Al10Fe2Sc (Cmcm, No. 63) by r2SCAN => mean net atomic charge of Fe from Bader analysis -4.99 e, mean net atomic charge of Al from Bader analysis 0.85 e
F12Hg3KRb2 (P-1, No. 2) by r2SCAN => mean net atomic charge of Rb from Bader analysis 0.94 e, mean net atomic charge of K from Bader analysis 0.91 e, mean net atomic charge of Hg from Bader analysis 1.59 e, mean net atomic charge of F from Bader analysis -0.63 e
NpSc3Se8Tl4 (R-3m, No. 166) by r2SCAN+rVV10 => mean net atomic charge of Tl from Bader analysis 0.57 e, mean net atomic charge of Sc from Bader analysis 1.80 e, mean net atomic charge of Np from Bader analysis 1.77 e, mean net atomic charge of Se from Bader analysis -1.18 e
AgF6MgRu (P-31c, No. 163) by r2SCAN => mean net atomic charge of Ag from Bader analysis 0.85 e, mean net atomic charge of Mg from Bader analysis 1.79 e, mean net atomic charge of Ru from Bader analysis 1.79 e, mean net atomic charge of F from Bader analysis -0.74 e